DFT results

1. BiYCaSe4 (#10): HSE06 hybrid DFT calculated E_gap 1.68 eV
2. vanadium antimonate (#52): r2SCAN meta-GGA (remark: elastically unstable) C44 57.4 GPa, C55 -2.3 GPa, C66 25.8 GPa
3. YMo3B7 (Pnma): r2SCAN meta-GGA ε_2^inter(3 eV) 17, ε_2^inter(5 eV) 12
4. Ca4NiPt (C2/c): r2SCAN meta-GGA saturation magnetisation μ_0M_s 0.010 T, Fermi-level spin polarization -4 %